Computed values

compound  method  interfacial energy [J/m^2]
film of Ti2Pd3 on Ge(110)  r2SCAN  0.17
film of W5Si3 on Si(111), with interfacial Sc  r2SCAN  0.87
film of Lu3Si5 on Si(001), with interfacial As  r2SCAN  0.74
Li on In2AsP(110)  r2SCAN  -2.96
film of PtSi on Si(111), with interfacial Zr  r2SCAN  0.42
HfB2 on Ge(111)  r2SCAN  2.02
film of VNi2 on CdZnTe2(001)  r2SCAN  1.26
film of LaPt5 on GaN(10-10)  r2SCAN  1.09
film of TaCr2 on Si(110)  r2SCAN  0.69
film of TiSi on Ga2AsP(001)  r2SCAN  0.75
film of YAg on AlGaAs2(001)  r2SCAN  -0.99
ScSi on Si(110), with segregated H  r2SCAN  0.91
film of HfB2 on BAs(001)  r2SCAN  2.62
film of TiSi on Si(111), with interfacial Be  r2SCAN  1.30
film of TaNi2 on 4H-SiC(0001)  r2SCAN  1.68
film of PdSb2 on c-BN(110)  r2SCAN  3.66
film of YAu on F-terminated diamond(111)  r2SCAN  -4.58
film of Na on AlAs(001)  r2SCAN  -0.24
film of Ni2Si on Si(110), with interfacial N  r2SCAN  0.80
film of NbAl3 on In2AsP(001)  r2SCAN  0.71
film of Hf2Ga on CdTe(001)  r2SCAN  0.16
film of PtGa2 on Si(111)  r2SCAN  0.65
CuTe on Ge(001)  r2SCAN  0.19
film of Be on InAlP2(110)  r2SCAN  1.57